First-principles data

amorphous InGaZnO4 (cooled at 270 K/ps), Zn atom (bonded to 4 O; 3.58 Å from the defect) at an O vacancy (charge 0; the missing O was bonded to 1 In and 2 Zn; nearest metals Zn at 1.7 Å, Zn at 1.7 Å, In at 2.5 Å, Ga at 3.6 Å and Zn at 3.6 Å); DFT (r2SCAN) (remark: not checked against measurements; a learned potential made the glass; with the core hole its sign may differ); initial-state Zn 1s core-level shift (CLS) from the mean Zn binding energy in the defect-free film 0.02 eV; change in the atom's initial-state Zn 1s binding energy on introducing the defect -0.08 eV